First-principles data

KGaTe2 in Cccm was studied in HSEsol (remark: doubtful), where its hole effective mass (harmonic mean over directions) equals 0.852 m0.

Within GLLB-SC, scheelite-type SrMoO4 (pressurized to 16 GPa) (remark: doubtful) is found to have a hole effective mass (harmonic mean over directions) of 3.306 m0.

Within r²SCAN, GaAl6P4As3 in R3m is found to have a hole effective mass (harmonic mean over directions) of 0.362 m0.

Within optB88-vdW, Mg2Cd6S5Se3 in P3m1 is found to have a hole effective mass (harmonic mean over directions) of 0.400 m0.

HfSn4Se10 in P-3m1 (biaxial ε∥ = +1%, (0001) plane) was studied in r²SCAN+D3(BJ), where its hole effective mass (harmonic mean over directions) equals 0.744 m0, its strain energy per atom equals 2.068 meV per atom and its mean in-plane stress σ∥ (positive = tensile) equals 1.292 GPa.

Within r²SCAN-L, CsGeN in P4/nmm is found to have a hole effective mass (harmonic mean over directions) of 2.382 m0.

An atomically thin sheet of ScSb3Se4Te2 (uniaxial ΔL/L0 = +1% along the in-plane direction orthogonal to a shortest lattice vector) was studied in PBEsol, where its hole effective mass (harmonic mean over directions) equals 0.583 m0, its strain energy per atom equals 0.509 meV per atom and its uniaxial stress (tension positive) equals 0.616 N/m.

AgCN in R3m was studied in GLLB-SC, where its hole effective mass (harmonic mean over directions) equals 1.737 m0.

GeZrO3 in R3m was studied in PBEsol (remark: doubtful), where its hole effective mass (harmonic mean over directions) equals 1.419 m0.

Within r²SCAN+D3(BJ), MgSn5O6 in P4mm is found to have a hole effective mass (harmonic mean over directions) of 1.346 m0.

Within r²SCAN, Fr5BrClI3 in P1 (P1 configuration, 40% heteroatomic pairs) (remark: doubtful) is found to have a hole effective mass (harmonic mean over directions) of 2.119 m0.

Within rev-vdW-DF2, CS2 in Pnma is found to have a hole effective mass (harmonic mean over directions) of 2.234 m0.